Compound  Case  Functional  Remark  ZPE-uncorrected reaction energy (electronic energies only) [eV]  Gibbs reaction energy at 200 °C, all gases at 1 bar each [eV]  Gibbs reaction energy at 300 °C, all gases at 1 bar each [eV]  Gibbs reaction energy at 400 °C, all gases at 1 bar each [eV]
reaction MoOCl4(g) + 3 H2(g) → Mo(s) + 4 HCl(g) + H2O(g)  -  optB88-vdW//rev-vdW-DF2  this method missed its lab check, putting depositions too far uphill  1.15  0.51  0.33  0.17
reaction Rh(C2H4)2(acac)(g) + 9/2 CH3OH(g) → Rh(s) + Hacac(g) + 9/2 HCHO(g) + 4 CH4(g)  Hacac: acetylacetone (enol), acac: acetylacetonate  optB88-vdW//rev-vdW-DF2  this method missed its lab check, putting depositions too far uphill  0.39  -2.85  -3.40  -3.94
reaction Ru(dmbd)(CO)3(g) + 3 N2H4(g) → Ru(s) + 6 HCN(g) + 3 CO(g) + 8 H2(g)  dmbd: 2,3-dimethylbutadiene  RPBE//rev-vdW-DF2  this method missed its lab check, putting depositions too far uphill  9.13  -1.78  -3.58  -5.39
reaction WBr5(g) + 9 SiH3Cl(g) → WSi2(s) + 5/2 SiBr2(g) + 9/2 SiCl2(g) + 27/2 H2(g)  -  RPBE//rev-vdW-DF2  this method missed its lab check, putting depositions too far uphill  5.27  -1.62  -2.89  -4.18